At the HSE06 ΔSCF on r2SCAN+rVV10 geometries level, an O atom (in C9H21O3Ti; bonded to C and Ti, and to Zn of the surface; one of 2 alike) of the adsorbed product of the step Ti(OiPr)4 → Ti(OiPr)3* + OiPr* on pristine (10-10)-oriented slab of wurtzite-phase ZnO (at a coverage of 0.75/nm²) (remark: not checked against measurements; the product may have lower forms) shows an O 1s binding energy shift referenced to the O bonded to C and Ti in gas-phase TTIP of 0.16 eV.
According to HSE06 ΔSCF, an O atom (bonded to 2 Hf at 2.07 to 2.39 Å and 2 Zr at 2.21 to 2.26 Å; 2.3 Å from the defect's centre; 5.4 Å into the orthorhombic Hf0.5Zr0.5O2 from the interface) at an O vacancy (charge +2; 4.5 Å into the orthorhombic Hf0.5Zr0.5O2 from the interface) in a stack of o-Hf0.5Zr0.5O2(100) on a-SiO2 (remark: atoms' shifts narrowly missed their lab check; one small model of the interface; the alloy is an ordered stand-in) has an O 1s core-level shift relative to the same atom in the defect-free structure of 0.49 eV.
According to r2SCAN ΔSCF on HSE06+D3(BJ) geometries, an O atom (bonded to 3 Hf at 2.02 to 2.20 Å; 2.2 Å from the defect's centre; 4.1 Å into the amorphous HfO2 from the interface) at an O vacancy (charge +2; 3.2 Å into the amorphous HfO2 from the interface) in a stack of amorphous HfO2 on monolayer WS2 (remark: atoms' shifts narrowly missed their lab check; one small model of the interface) has an O 1s XPS peak shift toward higher binding energy from the average position inside the amorphous HfO2 before the defect is introduced of 0.81 eV.
According to r2SCAN ΔSCF on HSE06 geometries, an O atom (bonded to 4 Hf at 2.15 to 2.27 Å; 2.5 Å from the defect's centre; 1.3 Å into the amorphous HfO2 from the SiO2/HfO2 interface nearest the channel's upper face) at an O vacancy (charge 0; 1.0 Å into the amorphous SiO2 from the SiO2/HfO2 interface nearest the channel's upper face) in a stack of HfO2/SiO2 on Si(110) (remark: atoms' shifts narrowly missed their lab check; one small model of the interface) has an O 1s core-level shift relative to the same atom in the defect-free structure of 0.06 eV.